Simulation summary

Compound & Case & Method & Remark & Result \\
\hline
α-cristobalite SiO2(101) with 4.9 single silanols per nm² & C atom (in C9H17N2O3Ti; bonded to H and 2 C; C-C 1.34 to 1.49 Å) of the adsorbed product of the step O-Ti(C5H5)(NMe2)2* + O3 → O-Ti(NMe2)2(C5H5O3)* (earlier: TiCp(NMe2)3 binds at O-H and loses NMe2 as HNMe2), coverage 0.61 per nm² & PBEsol ΔSCF on r2SCAN+rVV10 geometries & not checked against measurements; the product may have lower forms & core-level C 1s binding-energy shift (relative to C bonded to H, 2 C and Ti in gaseous TiCp(NMe2)3) -0.09 eV \\
Si(100)-(2×1):H,OH with one of each on every dimer and all OH along the same edge of the row & C atom (in a molecule with no bond to the surface; bonded to 2 N) of intact adsorbed 1,3-dimethylimidazol-2-ylidene, coverage 0.85 × 10¹⁴ cm⁻² & r2SCAN ΔSCF on r2SCAN+rVV10 geometries & not checked against measurements; the surface is metastable, as it has a lower form; at best metastable, as a reacted form is lower; less sure, as electrons probably drifted into a level that the hole pulls down & core-level shift ΔE$_{B}$ of C 1s referenced to C bonded to 2 N in isolated IMe molecules 0.39 eV; final-state (screening) part of the C 1s shift (relative to C bonded to 2 N in gaseous IMe) -1.29 eV \\
amorphous Al$_{2}$O$_{3}$ surface with OH at an areal density of 7.2 nm⁻² & C atom (bonded to 3 H and O; C-O 1.47 Å; one of 2 alike) of intact adsorbed SiPh(OMe)3, coverage 0.45 × 10¹⁴ cm⁻² & HSE06 ΔSCF on r2SCAN+rVV10 geometries & not checked against measurements; one small patch, and a learned potential made the glass; the surface is metastable, as it has a lower form & C 1s BE shift, ref. C bonded to 3 H and O in gaseous SiPh(OMe)3 0.01 eV \\
bare W(110) slab & C atom (bonded to 3 H and C) of intact adsorbed butanal, coverage 0.88 × 10¹⁴ cm⁻² & PBEsol ΔSCF on r2SCAN+rVV10 geometries & not checked against measurements; the hole is probably overscreened in this small cell & core-level C 1s binding-energy shift (relative to C bonded to 3 H and C in gaseous butanal, after adding the adsorbate-free surface's work function) -0.88 eV \\
a-HfO$_{2}$ (6.7 F/nm²) & C atom (bonded to 3 H and Al; C-Al 1.99 Å) of intact adsorbed AlMe3, coverage 0.84 × 10¹⁴ cm⁻² & r2SCAN ΔSCF on r2SCAN+rVV10 geometries & not checked against measurements; one small patch, and a learned potential made the glass; the surface is metastable, as it has a lower form & ΔE$_{B}$(C 1s) relative to gaseous Me3Al (reference C bound to 3 H and Al) -0.71 eV; initial-state C 1s CLS (ref.: C bonded to 3 H and Al in gas-phase TMA, AlMe3) 0.59 eV; final-state part of the C 1s binding-energy shift vs. C bonded to 3 H and Al in gas-phase TMA -1.30 eV \\
H/Ge(100)-(2×1) (1 ML, one H per dimer atom) & C atom (in C4H12NSi; bonded to 2 H, N and C; one of 2 alike) of the adsorbed product of the step Ge-H* + SiH2(NEt2)2 → Ge-SiH2(NEt2)* + HNEt2, coverage 0.78 × 10¹⁴ cm⁻² & PBEsol ΔSCF on r2SCAN+rVV10 geometries & not checked against measurements; the product may have lower forms & C 1s core-level shift (CLS) vs. gas-phase BDEAS C bonded to 2 H, N and C -0.67 eV \\
Ru(0001) slab with an ordered (2×2) overlayer of O adatoms in threefold hcp positions (¼ monolayer) & C atom (in C6H5S; bonded to H and 2 C, and to Ru of the surface; C-C 1.41 to 1.44 Å, C-surface Ru 2.36 Å) of reacted PhSH (split into C6H5S (on O and Ru) and H (on Ru)), coverage 0.99 × 10¹⁴ cm⁻² & RPBE ΔSCF on r2SCAN+rVV10 geometries & not checked against measurements; other products may be lower & core-level C 1s binding-energy shift (relative to C bonded to H and 2 C in gaseous PhSH, C-C 1.39 to 1.40 Å, after adding the adsorbate-free surface's work function) -0.80 eV \\
4H-SiC with SiO$_{2}$ films on its polar faces & C atom (bonded to 1 N at 1.54 Å and 3 Si at 1.92 to 2.08 Å; bonded to the added N; 1.3 Å into the 4H-SiC from the interface at the Si face (0001) of 4H-SiC) at a Si dangling bond (backed by three C) with N in place of the Si (charge +1; spin moment 1 μB; 1.2 Å into the 4H-SiC from the interface at the Si face (0001) of 4H-SiC) in a stack & HSE06 ΔSCF & atoms' shifts narrowly missed their lab check; one small model of the interface; the mean of any spin-split line & C 1s BE shift (reference: mean peak position inside defect-free 4H-SiC) 2.42 eV \\
bare (100) face of TiN & C atom (in C4H10O3P; bonded to 2 H, C and P) of reacted BuPO3H2 (split into C4H10O3P (on Ti) and H (on Ti)), coverage 0.56 × 10¹⁴ cm⁻² & PBEsol ΔSCF on r2SCAN+rVV10 geometries & not checked against measurements; other products may be lower; the hole is probably overscreened in this small cell; a charge-transfer final state, so the main line may lie higher & core-level C 1s binding-energy shift (relative to C bonded to 2 H, C and P in gaseous BuPO3H2, after adding the adsorbate-free surface's work function) -2.15 eV \\
bare (10$\bar{1}$0) face of AlN & C atom (in C2H6N; bonded to 3 H and N; C-N 1.46 Å) of reacted Sn(NMe2)4 (split into C4H12N2Sn (on Al and N), C2H6N (on Al and N) and C2H6N (on Al)), coverage 0.59 × 10¹⁴ cm⁻² & PBEsol ΔSCF on r2SCAN+rVV10 geometries & not checked against measurements; other products may be lower & ΔBE(C 1s) relative to C bound to 3 H and N in TDMASn vapor -0.87 eV \\
hydroxylated monoclinic ZrO2(-111), with 4.5 bridging OH per nm² & C atom (bonded to 3 H and In; 3.5 Å above the adsorbate-free surface's top heavy atom) of intact adsorbed InMe3, coverage 0.75 per nm² & PBEsol ΔSCF on r2SCAN+rVV10 geometries & not checked against measurements; a bond of the surface opens & ΔBE(C 1s) vs. C bonded to 3 H and In in InMe3(g) -1.48 eV \\
bare (100) face of MgO & C atom (bonded to 3 H and Al; one of 2 alike) of intact adsorbed AlMe2(OiPr), coverage 0.71 × 10¹⁴ cm⁻² & r2SCAN ΔSCF on r2SCAN+rVV10 geometries & not checked against measurements & C 1s binding energy shift relative to C bonded to 3 H and Al in gas-phase AlMe2(OiPr) -1.61 eV; initial-state part of the C 1s shift (relative to C bonded to 3 H and Al in gaseous AlMe2(OiPr)) -0.61 eV; final-state contribution to the C 1s core-level binding-energy shift relative to C bonded to 3 H and Al in gas-phase AlMe2(OiPr) -1.00 eV \\